DFT results

With HSE06-D3//r2SCAN+rVV10, we obtain for EtOH adsorbed on bare bixbyite Y2O3(111) (coverage 0.52 per nm², reacted: split into C2H5O (on Y) and H (on O), 1 O-H bond opened) (remark: other products may be lower) an adsorption energy of the reacted state relative to the gas-phase molecule (negative if exothermic) of -2.56 eV. With ωB97M-V//r2SCAN+rVV10, we obtain for BF3 on dehydrated amorphous SiO2 with strained, exposed Si and 1.4 free OH/nm² (adsorbed as the whole molecule, 0.69 per square nanometre) (remark: the same calculation in r2SCAN+rVV10 missed its lab check; one small patch, and a learned potential made the glass; the surface is metastable, as it has a lower form; at best metastable, as a reacted form is lower in r2SCAN+rVV10) a binding energy to the surface (negative if bound) of -0.75 eV. Calculations on an ordered monolayer of the thiol C18H38S (R-SH → RS* + ½ H2, R = octadecyl) on Cu(100) (clean surface) (Γ = 5.26 molecules nm⁻², 2/cell) with BEEF-vdW on rev-vdW-DF2 geometries (remark: this kind of calculation missed its lab check; without the metal adatoms that real thiolates bind; such changes were mostly too negative) yield a Φ_coated − Φ_uncoated of -1.66 eV. Calculations on the (C_i + Sb_Si) complex in Si (silicon) (charge -1, Cs symmetry, local vibrational mode: the 2nd highest of 3) with RPBE at r2SCAN's lattice yield a harmonic frequency calculated in the 64-atom host supercell with one k-point of 813 cm^-1. Calculations on an unsupported (001) nanosheet comprising 6 cationic layers of orthorhombic Pca21-HfO2 (polar axis c, 1×2 cell, with 2 × (OH⁻ added on the positive face and H⁺ added on the negative face), doped with 1 Y for Hf and 1 interstitial H per 52 Å² cell, dopants in the outermost cation layer at the polarization's negative face) with LDA on r2SCAN+rVV10 geometries (remark: the same calculation in r2SCAN+rVV10 missed its lab check; includes a lasting rearrangement of the host with the dopants in the middle) yield a segregation energy ΔE_seg (zero for Y at the film centre, negative = more stable) of -1.629 eV per Y. Calculations on a Zn atom (bonded to 4 O; to 3 O without the defect; 3.67 Å from the defect) at an O vacancy (charge +2; the missing O was bonded to 2 In, 1 Ga and 1 Zn; nearest metals Ga at 2.2 Å, In at 2.3 Å, In at 2.6 Å, Zn at 3.7 Å and Zn at 3.7 Å) in amorphous InGaZnO4 with a low mass density of 5.53 g cm⁻³ with HSE06 on r2SCAN geometries (remark: such values missed their lab check; a learned potential made the glass; includes a lasting rearrangement of the glass) yield a QCC C_Q for Zn-67 of -33.2 MHz. Calculations on the (Sc_Si + C_Si) complex in 4H-silicon carbide (4H polytype, charge 0, Cs symmetry, atom: the defect's C, with 3 C as neighbours) with DFT (r2SCAN) yield an Einstein wavenumber ν̃_E in the stiffest direction with the remaining atoms held fixed of 999 cm^-1, an Einstein wavenumber along the intermediate principal axis (all other atoms fixed) of 807 cm^-1 and a lowest principal Einstein frequency of the atom with the rest of the lattice held fixed of 614 cm^-1. Calculations on the aqueous cleavage of the Si-F bond of Si(OH)2F-F by OH⁻ (3 further explicit waters, etchant at 1 mol/L, associative path) with ωB97M-V/SMD//B3LYP-D4 (remark: this method missed its lab check) yield an electronic energy of the reactant complex relative to the isolated reactants of -111.8 kJ/mol, an electronic energy ΔE of transition state 1 (hydrogen transfer and Si–O bond formation) referenced to the free reactants of -59.0 kJ/mol, an adduct-intermediate electronic energy measured from the reactants at infinite separation of -139.2 kJ/mol, a relative electronic energy of TS2 (Si-F scission, separated reactants as zero) of -112.5 kJ/mol and an electronic energy of the post-reactive complex measured from the reactants at infinite separation of -126.0 kJ/mol. Calculations on a Zn atom (neighbours O at 1.87, 1.96 and 1.99 Å; nearest metal Zn at 2.73 Å; 4.22 Å from the defect) at an O vacancy holding one H (charge 0; as H on metal; the missing O was bonded to 1 Ga and 2 Zn; nearest metals Ga at 1.8 Å, Zn at 2.1 Å, Zn at 2.7 Å, Zn at 2.8 Å and Zn at 3.7 Å) in amorphous oxide with a metal composition of In:Ga:Zn = 1:1:2 with LAK on r2SCAN geometries (remark: not checked against measurements; a learned potential made the glass; it may ionize in a larger cell; the isotropic part lacks core polarization; this form is never the stable one in HSE06) yield a ⁶⁷Zn isotropic hf coupling of 108 MHz, a principal value of A(⁶⁷Zn) with the smallest magnitude of 99.0 MHz, a ⁶⁷Zn hyperfine tensor eigenvalue of second-largest magnitude of 103 MHz and a largest-magnitude principal value of the ⁶⁷Zn hyperfine tensor of 122 MHz. Calculations on the reaction [C2H5S]* + MoCl5 → Cl* + [C2H5S]MoCl4 at a full inhibitor layer of ethanethiol (bound by EtSH + OH* → C2H5S* + H2O; 4.5 per nm²), less one molecule per cell, on amorphous Al2O3 with 7.2 OH per nm² (1.11 nm² cell, gas at 10 Pa) with transition-state theory on rev-vdW-DF2//r2SCAN+rVV10 (remark: not checked against measurements; from a constrained structure, not a true saddle; one patch of a glass that a learned potential made; the slab has a lower form; with estimated vibrations) yield a decadic logarithm of the rate coefficient in s⁻¹ for reaction out of the adsorbed state at 400 °C of 6.7. Calculations on O at an interstitial site in a-Ga2O3 (at a site where it rests at charge 0 as a peroxide ion, with O bonded to Ga at 1.93 Å, Ga at 1.95 Å, and O bonded to Ga at 1.93 Å, Fermi level at the conduction band minimum, against ½O2) with hybrid DFT (HSE06) (remark: a learned potential made the glass; not checked against measurements, and a related check on crystals missed; one site in one model) yield an E^f (q = 0) of 1.05 eV and an E^f (q = -2) of -1.43 eV. Calculations on tetragonal (P42/nmc) Hf0.5Zr0.5O2 with Y on 3.12% of the cation sites, Sc on 3.12% of the cation sites and compensating vacancies on 1.56% of the O sites (stress-free, one quasi-random Hf15Zr15YScO63 cell) with r2SCAN+rVV10 yield an average effective coordination number of Sc of 6.0, a mean bond length around Sc of 2.138 Å, an average effective coordination number of O of 3.4 and a mean bond length around O of 2.152 Å. Calculations on I atom transfer from adsorbed SiFI3 to the Si-terminated CoSi2(111) surface, leaving SiFI2* with RPBE//rev-vdW-DF2 (remark: the reactant is unbound in this method, so this means little) yield an activation energy (E_a) relative to the adsorbed reactant state of 0.56 eV. Calculations on interstitial Si in wurtzite AlN (P63mc) (charge +4, no free-carrier scattering, 1e20 defects/cm³) with HSE06 (partly with r2SCAN force constants) + T-matrix and Boltzmann transport (remark: the same calculation in r2SCAN missed its lab check on dopants that give free carriers; the defect's scattering is probably a little low; rough, as an atom is too loosely held to be harmonic) yield a 300 K lattice thermal conductivity k_⊥c of 105 W/(m K) and a lattice thermal conductivity along the c axis at 300 K of 103 W/(m K). Calculations on TiO2 (rutile) ((100) film clamped to the lattice of RhO2, space group Pnn2) with DFT-PBEsol (remark: not checked against measurements) yield a strain energy relative to the unstrained cell of 65.4 meV per formula unit, a mean in-plane stress (positive for tension) of 4.4 GPa, an imposed in-plane lattice strain via the basal cell edge (+ = tensile) of -2.74 % and an in-plane strain ε_∥ applied via c (> 0 for tension) of 4.78 %. With r2SCAN-D4//ωB97X-D3(BJ), we obtain for the reactant complex of the gas-phase abstraction SiH3N(CH3)2 + Cl → SiH3N(CH2)(CH3) + HCl (doublet) (remark: not checked against measurements) an enthalpy relative to the separated reactants at 298 K of -111.7 kJ/mol.